DFT results

rev-vdW-DF2 gives Hf2ZrNbS8 in P3m1 (at 6 GPa) a density of states within about 0.4 eV of the Fermi energy of 0.244 states/eV per atom.

AM05 gives Ru4AgPt3Al8 in I4/mmm a density of states within about 0.4 eV of the Fermi energy of 0.315 states/eV per atom.

DFT-LDA gives Ni5Al6 in Immm, #71 (+2% biaxial strain parallel to (001)) a density of states within about 0.4 eV of the Fermi energy of 0.401 states/eV per atom.

DFT (r2SCAN) gives Ti6TaAl5 in Cmmm a density of states within about 0.4 eV of the Fermi energy of 0.775 states/eV per atom.

DFT (r2SCAN) gives TaMo15 in Pm-3m, #221 ((001) in-plane biaxial strain of +1.5%, no out-of-plane cell relaxation) a density of states within about 0.4 eV of the Fermi energy of 0.578 states/eV per atom and a mean in-plane normal stress in the tension-positive convention of 9.187 GPa.

SCAN+rVV10 predicts that FeBiO4 in I41md, #109 (remark: doubtful: a missing or small moment may come from starting with too little spin, or none) has a density of states within about 0.4 eV of the Fermi energy of 0.140 states/eV per atom, a spin polarization around the Fermi energy of -21.40 % and a largest on-site spin moment of 2.972 μ_B.

DFT (r2SCAN) gives Mn2IrCo2PdGa2 in P4mm, #99 a density of states within about 0.4 eV of the Fermi energy of 0.373 states/eV per atom, a spin polarization around the Fermi energy of 7.47 %, a largest on-site spin moment of 3.720 μ_B and a ΔE relative to the P-4m2 configuration of 47.31 meV atom⁻¹.

DFT (PBEsol) gives Co4FePtNi12 in P-1, #2 a density of states within about 0.4 eV of the Fermi energy of 1.218 states/eV per atom, a spin polarization around the Fermi energy of -63.37 % and a largest on-site spin moment of 2.723 μ_B.

WC gives NbCo6Al5 in Cmmm, #65 a density of states within about 0.4 eV of the Fermi energy of 0.572 states/eV per atom, a spin polarization around the Fermi energy of 22.78 % and a largest on-site spin moment of 0.412 μ_B.

hybrid DFT (HSE06) gives Rh3Ni3Ru2Al8 in P4/mmm, #123 (P4/mmm site ordering, fraction of unlike pairs = 50%) a density of states within about 0.4 eV of the Fermi energy of 0.242 states/eV per atom.

BEEF-vdW gives Cu7Ni in Fm-3m a density of states within about 0.4 eV of the Fermi energy of 0.360 states/eV per atom.

DFT (r2SCAN) predicts that Ni3GeSi2 in Pmm2, #25 (under +2.25% shear between [001] and [100]) has a density of states within about 0.4 eV of the Fermi energy of 0.283 states/eV per atom, a strain energy per atom of 2.192 meV atom⁻¹ and a tangential stress of 2.592 GPa.